Simulation summary

At the rev-vdW-DF2 level, Si2I6 in the solid state (molecular solid crystallizing in Pnma with 4 formula units in the primitive cell) shows a mean Si–I bond distance of 2.464 Å, a mean Si-Si bond length of 2.345 Å, a shortest intermolecular I···I distance of 4.08 Å and a shortest I···Si contact between neighbouring molecules of 4.36 Å.
At the transition-state theory on HSE06-D3(BJ)//r²SCAN+rVV10 level, the reaction SiHCl3(g) → SiHCl2* + Cl* (dissociative adsorption) at the two atoms of one dimer (bare Si and bare Si) on Si(001)-(2×1):Br surface, apart from the reacting sites (2.36 nm² supercell) (remark: r2SCAN+rVV10 missed its lab check on barriers) shows a log10 of the rate constant in s⁻¹ from the adsorbed state at 800 °C of 10.8 and a log10 of the rate constant in s⁻¹ from the adsorbed state at 1000 °C of 11.0.
At the HSE06 level, V_O near the interface of Al2O3 with cation-terminated In0.5Ga0.5As(001) (0.1 Å into the In0.5Ga0.5As from interface 1, the upper cation-terminated (001) face of In0.5Ga0.5As against Al2O3, total charge +2, reaction: H in the O vacancy + H on a nearby anion → the vacancy + H2) (remark: one path at one site in one model; not checked against measurements) shows an ETS − EIS of 1.51 eV.
At the PBEsol (partly with r²SCAN force constants) + T-matrix and Boltzmann transport level, tin incorporated on the indium sublattice in zinc blende InP (+1 charge state, 1 × 10²⁰ defects per cm³, at 300 K within the relaxation time approximation, excluding scattering by free carriers) (remark: the same calculation in r2SCAN missed its lab check on dopants that give free carriers; the defect's scattering is probably a little low) shows a ν at 50% cumulative κL of 1.3 THz and a phonon mean free path Λ corresponding to a normalized cumulative thermal conductivity of 50% of 570 nm.
At the HSE06 (relaxed in HSE06) level, amorphous indium gallium zinc oxide (In:Ga:Zn = 1:3:6 in atomic ratio) with interstitial oxygen (at a site where it rests at charge 0 as a peroxide ion, with O bonded to Ga at 1.95 Å, Zn at 2.00 Å, Zn at 2.23 Å, and O bonded to In at 2.31 Å, In at 2.36 Å) (remark: a learned potential made the glass; not checked against measurements, and a related check on crystals missed; one site in one model; includes a lasting rearrangement of the glass) shows an effective U of the defect of -0.77 eV.
According to r²SCAN+rVV10 with spin–orbit coupling, I on Te's site in free-standing monolayer 2H-MoTe2 (remark: such values missed their lab check) has a (+/0) donor level above the valence band of 0.62 eV, a (+/0) donor level below the conduction band of 0.42 eV, a vacuum-referenced (+1/0) charge transition level of -4.32 eV, a (0/−) acceptor level above the valence band of 1.16 eV, a (0/−) acceptor level below the conduction band of -0.12 eV and a vacuum-referenced (0/-1) charge transition level of -3.78 eV.
According to PBE0-D3(BJ)//ωB97X-D3(BJ), Cl⁺ fragment ion production via e⁻ + NbCl2 → NbCl + Cl⁺ + 2e⁻ in the gas phase (remark: not checked against measurements) has a minimum energy thermochemically required for the reaction at 0 K of 17.93 eV.
At the ωB97M-V//r²SCAN+rVV10 level, SiMe3(NMe2) adsorbed on amorphous Si2N2O with 1.7 NH2, 3.4 OH and 3.4 NH per nm² (0.85 intact molecules per nm²) (remark: not checked against measurements; one small patch, and a learned potential made the glass; the surface is metastable, as it has a lower form) shows an adsorption energy, defined as E(adsorbate/surface) − E(surface) − E(free adsorbate) of -0.83 eV.
At the RPBE//rev-vdW-DF2 level, CH3C(C)C(CH)CH3(ads) → CH3C(C)C(C)CH3(ads) + H(ads) on the Ru(0001) surface shows an energy barrier for the surface reaction from the adsorbed initial state of 0.30 eV.
At the scalar-relativistic ωB97M-V level, the isolated neutral N–Lu diatomic system (zero of energy at infinitely separated atoms, lowest electronic state obtained) (remark: not checked against measurements) shows an interaction potential at an internuclear distance of 0.2 Å of 7934.8 eV, an interaction potential at an internuclear distance of 0.25 Å of 4821.5 eV, an interaction potential at an internuclear distance of 0.3 Å of 3133.9 eV, an interaction potential at an internuclear distance of 0.35 Å of 2106.0 eV, an interaction potential at an internuclear distance of 0.4 Å of 1449.3 eV and an interaction potential at an internuclear distance of 0.45 Å of 1024.1 eV.
According to B2GP-PLYP-D3(BJ)//ωB97X-D3(BJ), the gas-phase dissociative electron attachment e⁻ + ZrCl(OMe) → ZrCl + OCH3⁻ (remark: not checked against measurements; a ground state's spin is unsure) has a minimum energy thermochemically required for the reaction at 0 K of 3.89 eV.
According to transition-state theory on CCSD(T)//ωB97M-V, the gas-phase reaction AlMe2(NEtMe) → AlMe2(NHMe) + C2H4 (remark: not checked against measurements) has a log10 of the high-pressure-limit unimolecular rate constant k∞ in s⁻¹ at 200 °C of -19.3, a log10 of the high-pressure-limit unimolecular rate constant k∞ in s⁻¹ at 300 °C of -13.5 and a log10 of the high-pressure-limit unimolecular rate constant k∞ in s⁻¹ at 400 °C of -9.4.